r2SCAN run on added Co atom in a-Zr2Al2O7, charge +3, mean over cells' lowest sites (remark: this method missed its lab check; a learned potential made the glass) finished: distance from Co to its nearest atom = 1.85 Å